| crystal | symmetry | functional | V/N [A^3/atom] |
|---|---|---|---|
| intermetallic FeRhNi2 | I4/mmm | DFT-PBEsol | 12 |